First-principles data

brownmillerite-type Ca₂Al₂O₅ by r²SCAN shifted to the HSE06 gap → photon energy hν at the 1 per micron onset of direct absorption 6.03 eV, calculated blueshift of the absorption onset from the bandgap 0.73 eV, photon energy hν at the 10 per micron onset of direct absorption 7.09 eV, 589 nm absorption coefficient due to k-conserving transitions 0.00 per μm, η_max of an ideal 0.5 μm thick solar cell (direct transitions only) 0.0 %
CaC₂O₂N₂ (No. 161) by r²SCAN shifted to the HSE06 gap → photon energy hν at the 1 per micron onset of direct absorption 5.58 eV, calculated blueshift of the absorption onset from the bandgap 0.35 eV, photon energy hν at the 10 per micron onset of direct absorption 6.08 eV, 589 nm absorption coefficient due to k-conserving transitions 0.00 per μm, η_max of an ideal 0.5 μm thick solar cell (direct transitions only) 0.0 %
CrSn₂F₆ (No. 2) by r²SCAN+U+rVV10 shifted to the HSE06 gap → photon energy hν at the 1 per micron onset of direct absorption 3.35 eV, calculated blueshift of the absorption onset from the bandgap 0.24 eV, photon energy hν at the 10 per micron onset of direct absorption 5.28 eV, 589 nm absorption coefficient due to k-conserving transitions 0.00 per μm, η_max of an ideal 0.5 μm thick solar cell (direct transitions only) 1.9 %
CaSeO₄ (No. 14) by r²SCAN shifted to the HSE06 gap → photon energy hν at the 1 per micron onset of direct absorption 6.35 eV, calculated blueshift of the absorption onset from the bandgap 0.32 eV, photon energy hν at the 10 per micron onset of direct absorption 6.98 eV, 589 nm absorption coefficient due to k-conserving transitions 0.00 per μm, η_max of an ideal 0.5 μm thick solar cell (direct transitions only) 0.0 %
ordered Cs₀.₅Na₀.₅SH (No. 87) by r²SCAN shifted to the HSE06 gap → photon energy hν at the 1 per micron onset of direct absorption 4.75 eV, calculated blueshift of the absorption onset from the bandgap 0.35 eV, photon energy hν at the 10 per micron onset of direct absorption 5.37 eV, 589 nm absorption coefficient due to k-conserving transitions 0.00 per μm, η_max of an ideal 0.5 μm thick solar cell (direct transitions only) 0.0 %
KAgB₂Cl₈ (No. 148) by r²SCAN shifted to the HSE06 gap → photon energy hν at the 1 per micron onset of direct absorption 5.99 eV, calculated blueshift of the absorption onset from the bandgap 0.32 eV, photon energy hν at the 10 per micron onset of direct absorption 6.82 eV, 589 nm absorption coefficient due to k-conserving transitions 0.00 per μm, η_max of an ideal 0.5 μm thick solar cell (direct transitions only) 0.0 %
C₁₂H₁₂BiI₃N₂ (No. 2) by r²SCAN shifted to the HSE06 gap + spin-orbit coupling → photon energy hν at the 1 per micron onset of direct absorption 2.93 eV, calculated blueshift of the absorption onset from the bandgap 0.04 eV, photon energy hν at the 10 per micron onset of direct absorption 2.95 eV, 589 nm absorption coefficient due to k-conserving transitions 0.00 per μm, η_max of an ideal 0.5 μm thick solar cell (direct transitions only) 5.4 %
LiCr(CO₃)(SO₄) (No. 4) by r²SCAN+U shifted to the HSE06 gap → photon energy hν at the 1 per micron onset of direct absorption 4.95 eV, calculated blueshift of the absorption onset from the bandgap 0.12 eV, photon energy hν at the 10 per micron onset of direct absorption 5.75 eV, 589 nm absorption coefficient due to k-conserving transitions 0.00 per μm, η_max of an ideal 0.5 μm thick solar cell (direct transitions only) 0.0 %
LaAuO₂ (No. 166) by r²SCAN shifted to the HSE06 gap → photon energy hν at the 1 per micron onset of direct absorption 3.91 eV, calculated blueshift of the absorption onset from the bandgap 0.19 eV, photon energy hν at the 10 per micron onset of direct absorption 4.25 eV, 589 nm absorption coefficient due to k-conserving transitions 0.00 per μm, η_max of an ideal 0.5 μm thick solar cell (direct transitions only) 0.1 %
Pb₃(SeO₃)₂Cl₂ (No. 15) by r²SCAN shifted to the HSE06 gap → photon energy hν at the 1 per micron onset of direct absorption 4.22 eV, calculated blueshift of the absorption onset from the bandgap 0.12 eV, photon energy hν at the 10 per micron onset of direct absorption 4.78 eV, 589 nm absorption coefficient due to k-conserving transitions 0.00 per μm, η_max of an ideal 0.5 μm thick solar cell (direct transitions only) 0.0 %
BeP₂O₆ (No. 20) by r²SCAN shifted to the HSE06 gap → photon energy hν at the 1 per micron onset of direct absorption 8.97 eV, calculated blueshift of the absorption onset from the bandgap 1.04 eV, photon energy hν at the 10 per micron onset of direct absorption 9.90 eV, 589 nm absorption coefficient due to k-conserving transitions 0.00 per μm, η_max of an ideal 0.5 μm thick solar cell (direct transitions only) 0.0 %
NaMgH3 (Pnma) by r²SCAN shifted to the HSE06 gap → photon energy hν at the 1 per micron onset of direct absorption 5.14 eV, calculated blueshift of the absorption onset from the bandgap 0.62 eV, photon energy hν at the 10 per micron onset of direct absorption 5.57 eV, 589 nm absorption coefficient due to k-conserving transitions 0.00 per μm, η_max of an ideal 0.5 μm thick solar cell (direct transitions only) 0.0 %
Bi₃AsO₇ (No. 2) by r²SCAN shifted to the HSE06 gap → photon energy hν at the 1 per micron onset of direct absorption 3.91 eV, calculated blueshift of the absorption onset from the bandgap 0.47 eV, photon energy hν at the 10 per micron onset of direct absorption 4.09 eV, 589 nm absorption coefficient due to k-conserving transitions 0.00 per μm, η_max of an ideal 0.5 μm thick solar cell (direct transitions only) 0.4 %
SrZn(CN₂)₂ (No. 63) by r²SCAN shifted to the HSE06 gap → photon energy hν at the 1 per micron onset of direct absorption 4.75 eV, calculated blueshift of the absorption onset from the bandgap 0.40 eV, photon energy hν at the 10 per micron onset of direct absorption 5.89 eV, 589 nm absorption coefficient due to k-conserving transitions 0.00 per μm, η_max of an ideal 0.5 μm thick solar cell (direct transitions only) 0.0 %
ordered Cs₀.₂Rb₀.₈F (No. 12) by r²SCAN shifted to the HSE06 gap → photon energy hν at the 1 per micron onset of direct absorption 7.73 eV, calculated blueshift of the absorption onset from the bandgap 0.22 eV, photon energy hν at the 10 per micron onset of direct absorption 8.61 eV, 589 nm absorption coefficient due to k-conserving transitions 0.00 per μm, η_max of an ideal 0.5 μm thick solar cell (direct transitions only) 0.0 %
Na₃Sr₂RuO₆ (No. 12) by r²SCAN shifted to the HSE06 gap → photon energy hν at the 1 per micron onset of direct absorption 3.18 eV, calculated blueshift of the absorption onset from the bandgap 0.13 eV, photon energy hν at the 10 per micron onset of direct absorption 3.23 eV, 589 nm absorption coefficient due to k-conserving transitions 0.00 per μm, η_max of an ideal 0.5 μm thick solar cell (direct transitions only) 1.8 %
MnIn2Br4 (Fddd) by r²SCAN+U+rVV10 shifted to the HSE06 gap → photon energy hν at the 1 per micron onset of direct absorption 3.51 eV, calculated blueshift of the absorption onset from the bandgap 0.13 eV, photon energy hν at the 10 per micron onset of direct absorption 3.79 eV, 589 nm absorption coefficient due to k-conserving transitions 0.00 per μm, η_max of an ideal 0.5 μm thick solar cell (direct transitions only) 1.3 %
Ba₂Hg(BO₃)₂ (No. 12) by r²SCAN shifted to the HSE06 gap → photon energy hν at the 1 per micron onset of direct absorption 3.95 eV, calculated blueshift of the absorption onset from the bandgap 1.00 eV, photon energy hν at the 10 per micron onset of direct absorption 4.93 eV, 589 nm absorption coefficient due to k-conserving transitions 0.00 per μm, η_max of an ideal 0.5 μm thick solar cell (direct transitions only) 0.3 %
Sr(OH)Cl (No. 186) by r²SCAN shifted to the HSE06 gap → photon energy hν at the 1 per micron onset of direct absorption 6.60 eV, calculated blueshift of the absorption onset from the bandgap 0.02 eV, photon energy hν at the 10 per micron onset of direct absorption 7.53 eV, 589 nm absorption coefficient due to k-conserving transitions 0.00 per μm, η_max of an ideal 0.5 μm thick solar cell (direct transitions only) 0.0 %
Fr₃MnF₆ (No. 139) by r²SCAN+U shifted to the HSE06 gap → photon energy hν at the 1 per micron onset of direct absorption 3.60 eV, calculated blueshift of the absorption onset from the bandgap 0.17 eV, photon energy hν at the 10 per micron onset of direct absorption 6.83 eV, 589 nm absorption coefficient due to k-conserving transitions 0.00 per μm, η_max of an ideal 0.5 μm thick solar cell (direct transitions only) 0.5 %
CsCdZnCl5 (C2/c) by r²SCAN+rVV10 shifted to the HSE06 gap → photon energy hν at the 1 per micron onset of direct absorption 4.89 eV, calculated blueshift of the absorption onset from the bandgap 0.15 eV, photon energy hν at the 10 per micron onset of direct absorption 5.56 eV, 589 nm absorption coefficient due to k-conserving transitions 0.00 per μm, η_max of an ideal 0.5 μm thick solar cell (direct transitions only) 0.0 %
C9H8MgN2O6 (Cc) by r²SCAN+rVV10 shifted to the HSE06 gap → photon energy hν at the 1 per micron onset of direct absorption 4.53 eV, calculated blueshift of the absorption onset from the bandgap 0.03 eV, photon energy hν at the 10 per micron onset of direct absorption 4.58 eV, 589 nm absorption coefficient due to k-conserving transitions 0.00 per μm, η_max of an ideal 0.5 μm thick solar cell (direct transitions only) 0.0 %
KBa3BiO6 (R-3c) by r²SCAN shifted to the HSE06 gap → photon energy hν at the 1 per micron onset of direct absorption 3.52 eV, calculated blueshift of the absorption onset from the bandgap 0.25 eV, photon energy hν at the 10 per micron onset of direct absorption 3.93 eV, 589 nm absorption coefficient due to k-conserving transitions 0.00 per μm, η_max of an ideal 0.5 μm thick solar cell (direct transitions only) 1.2 %
NaAg₃Cl₄ (No. 121) by r²SCAN+rVV10 shifted to the HSE06 gap → photon energy hν at the 1 per micron onset of direct absorption 3.30 eV, calculated blueshift of the absorption onset from the bandgap 0.51 eV, photon energy hν at the 10 per micron onset of direct absorption 4.73 eV, 589 nm absorption coefficient due to k-conserving transitions 0.00 per μm, η_max of an ideal 0.5 μm thick solar cell (direct transitions only) 1.8 %
C₁₃H₁₄N₆O₃ (No. 2) by r²SCAN+rVV10 shifted to the HSE06 gap → photon energy hν at the 1 per micron onset of direct absorption 4.28 eV, calculated blueshift of the absorption onset from the bandgap 0.03 eV, photon energy hν at the 10 per micron onset of direct absorption 4.60 eV, 589 nm absorption coefficient due to k-conserving transitions 0.00 per μm, η_max of an ideal 0.5 μm thick solar cell (direct transitions only) 0.0 %
Au(SeO₃)Cl (No. 2) by r²SCAN+rVV10 shifted to the HSE06 gap → photon energy hν at the 1 per micron onset of direct absorption 2.97 eV, calculated blueshift of the absorption onset from the bandgap 0.21 eV, photon energy hν at the 10 per micron onset of direct absorption 3.51 eV, 589 nm absorption coefficient due to k-conserving transitions 0.00 per μm, η_max of an ideal 0.5 μm thick solar cell (direct transitions only) 4.6 %
AgBi₅Nb₄O₁₈ (No. 8) by r²SCAN shifted to the HSE06 gap → photon energy hν at the 1 per micron onset of direct absorption 3.84 eV, calculated blueshift of the absorption onset from the bandgap 0.23 eV, photon energy hν at the 10 per micron onset of direct absorption 4.62 eV, 589 nm absorption coefficient due to k-conserving transitions 0.00 per μm, η_max of an ideal 0.5 μm thick solar cell (direct transitions only) 0.2 %
Sr₂CaV₂O₈ (No. 166) by r²SCAN shifted to the HSE06 gap → photon energy hν at the 1 per micron onset of direct absorption 5.46 eV, calculated blueshift of the absorption onset from the bandgap 0.22 eV, photon energy hν at the 10 per micron onset of direct absorption 5.57 eV, 589 nm absorption coefficient due to k-conserving transitions 0.00 per μm, η_max of an ideal 0.5 μm thick solar cell (direct transitions only) 0.0 %
SrBiPuO₆ (No. 163) by r²SCAN shifted to the HSE06 gap → photon energy hν at the 1 per micron onset of direct absorption 2.87 eV, calculated blueshift of the absorption onset from the bandgap 0.00 eV, photon energy hν at the 10 per micron onset of direct absorption 2.95 eV, 589 nm absorption coefficient due to k-conserving transitions 0.00 per μm, η_max of an ideal 0.5 μm thick solar cell (direct transitions only) 6.1 %
C16H14BrNO2 (P21) by r²SCAN+rVV10 shifted to the HSE06 gap → photon energy hν at the 1 per micron onset of direct absorption 4.74 eV, calculated blueshift of the absorption onset from the bandgap 0.07 eV, photon energy hν at the 10 per micron onset of direct absorption 5.07 eV, 589 nm absorption coefficient due to k-conserving transitions 0.00 per μm, η_max of an ideal 0.5 μm thick solar cell (direct transitions only) 0.0 %
K₂Mn(SO₄)F₃ (No. 14) by r²SCAN+U shifted to the HSE06 gap → photon energy hν at the 1 per micron onset of direct absorption 4.46 eV, calculated blueshift of the absorption onset from the bandgap 0.93 eV, photon energy hν at the 10 per micron onset of direct absorption 4.67 eV, 589 nm absorption coefficient due to k-conserving transitions 0.00 per μm, η_max of an ideal 0.5 μm thick solar cell (direct transitions only) 0.2 %
GdBiV₂O₈ (No. 119) by r²SCAN shifted to the HSE06 gap → photon energy hν at the 1 per micron onset of direct absorption 4.47 eV, calculated blueshift of the absorption onset from the bandgap 0.36 eV, photon energy hν at the 10 per micron onset of direct absorption 4.49 eV, 589 nm absorption coefficient due to k-conserving transitions 0.00 per μm, η_max of an ideal 0.5 μm thick solar cell (direct transitions only) 0.0 %